r2SCAN run on TcMo2C in R-3m finished: mean atomic volume = 13 A^3/atom
r2SCAN+rVV10 run on In2TeS4 in I4/m finished: mean atomic volume = 26 A^3/atom
r2SCAN run on BeCa2Si3 in P6/mmm finished: mean atomic volume = 20 A^3/atom
r2SCAN+rVV10 run on Ir2SrGe2 in I4/mmm finished: mean atomic volume = 19 A^3/atom
r2SCAN run on Li4Al4Ti2Nb4WO25 in P1 finished: mean atomic volume = 11 A^3/atom
r2SCAN+rVV10 run on Ga2InP3 in Cmc21 finished: mean atomic volume = 22 A^3/atom
r2SCAN run on Ac2Si2O7 in P21/c finished: mean atomic volume = 14 A^3/atom
r2SCAN+rVV10 run on BeSiB2S6 in C2 finished: mean atomic volume = 16 A^3/atom
HSE06 run on TaAlZn2N4 in I-42m finished: mean atomic volume = 12 A^3/atom
PBEsol run on MgSi7C7 in P3m1 finished: mean atomic volume = 11 A^3/atom
r2SCAN run on ZnCuLuAs2 in Pnma finished: mean atomic volume = 19 A^3/atom
r2SCAN+rVV10 run on SnIn2Cu2S5 in P1 finished: mean atomic volume = 22 A^3/atom
r2SCAN+rVV10 run on As2Te2Se in P21/c finished: mean atomic volume = 30 A^3/atom
r2SCAN+rVV10 run on WTa4As5 in I41 finished: mean atomic volume = 17 A^3/atom
r2SCAN run on Zr5Ba11Sb6O33 in R3m finished: mean atomic volume = 15 A^3/atom
r2SCAN+rVV10 run on CuLiK3SiAs3 in P-6 finished: mean atomic volume = 25 A^3/atom
r2SCAN run on ReTi2C3 in P63/mmc finished: mean atomic volume = 10 A^3/atom
r2SCAN+rVV10 run on Cd2GeTe4 in I-4 finished: mean atomic volume = 33 A^3/atom
r2SCAN run on KNa11Al4F24 in R3 finished: mean atomic volume = 12 A^3/atom
HSE06 run on Sn4Zn3O7 in Cmc21 finished: mean atomic volume = 17 A^3/atom
r2SCANh run on V3Cu7Li2Te12 in Cmm2 finished: mean atomic volume = 27 A^3/atom
r2SCAN+U run on ordered CuGa0.5Al0.5O2 in P-3m1 finished: mean atomic volume = 10 A^3/atom
r2SCAN+U run on NiBeAs2O7 in P1 finished: mean atomic volume = 10 A^3/atom
r2SCAN run on Pd6Ca2B in Fm-3m finished: mean atomic volume = 16 A^3/atom